Calculated properties

Sn2SiS2Se4 (P3m1, trigonal) (at 1 GPa) was studied in HSE06+D3, where its calculated band gap equals 0.84 eV.
Cu2CdSnSeTe3 (Cm, monoclinic) was studied in HISS, where its calculated band gap equals 1.09 eV.
TaW2N3 (R32, rhombohedral) was studied in HSE06, where its calculated band gap equals 0.00 eV.
ZnCd3Se4 (Amm2) was studied in HSE06, where its calculated band gap equals 1.75 eV.
Nb4W3Al (Pmmm) was studied in HSE06, where its calculated band gap equals 0.00 eV.
Ba6Sr2MgCa3 (Imm2, orthorhombic) (+0.75% uniaxial strain along [100]) was studied in HSE06, where its calculated band gap equals 0.00 eV.
Within r²SCAN+SOC, CsZnTlF4 (I4mm, tetragonal) is found to have a calculated band gap of 4.50 eV.
Within r²SCAN-L, RbLiCdO2 (P3m1, trigonal) is found to have a calculated band gap of 1.46 eV.
GdOF (P4/nmm, tetragonal) was studied in PBEsol+U, where its calculated band gap equals 2.19 eV.
Within r2SCAN, Sn4S3Te (C2/m) (on the lattice of Pb4S3Te) is found to have a calculated band gap of 0.00 eV.
In the lab, Mg0.5Zn0.5O (alloy) shows a band gap of 4.5 eV (film). Within LAK, MgZnO2 (R-3m, rhombohedral) (+1.6% uniaxial strain along [0001]) is found to have a calculated band gap of 3.12 eV.
Ca4N2ClI (R-3m, rhombohedral) (+2.4% biaxial strain in the (11-20) plane) was studied in r²SCAN+D4, where its calculated band gap equals 2.62 eV.
Measurements on BiNbO4 (phase not stated) find a band gap of 3.5 eV. BiNbO4 (Cmc2_1, orthorhombic) was studied in rev-vdW-DF2, where its calculated band gap equals 2.42 eV.
Co2PtNiAlSi (I2_12_12_1, orthorhombic) (-1.5% biaxial strain in the (100) plane, other dimensions held) was studied in HSE06, where its calculated band gap equals 0.00 eV.
Within HSE06, Cd2Zn3Se5 (R3m, rhombohedral) is found to have a calculated band gap of 1.74 eV.
Within LAK, ZnGa2SnN4 (I-42m) is found to have a calculated band gap of 1.47 eV.